{"compound": "Ca2Ag3AuGe2S8", "space_group": "P2", "method": "PET-OMAD-S (machine-learned potential)", "remark": "doubtful: the cell and its end members may not have kept one structure", "mixing energy relative to CaAg2GeS4 and CaAu2GeS4 in the I222 structure [meV per atom]": 2.987}
{"compound": "Ca2AgAu3Ge2S8", "space_group": "P2", "method": "PET-OMAD-S (machine-learned potential)", "remark": "doubtful: the cell and its end members may not have kept one structure", "mixing energy relative to CaAg2GeS4 and CaAu2GeS4 in the I222 structure [meV per atom]": 5.901}